DFT results

InPS4 (I-4), S vacancy | r2SCAN with HSE06 band edges (remark: further charges may be stable) | free-to-bound emission linewidth at 300 K (hole capture in charge state -1) 0.47 eV
monoclinic Ag1 As3 Rb2 Se6 (P21/c, monoclinic), praseodymium incorporated on the silver sublattice | r2SCAN+rVV10 with HSE06 band edges (remark: further charges may be stable; 4f levels left out) | (2+/0) transition level above the valence band 0.63 eV | (2+/0) transition level below the conduction band 1.51 eV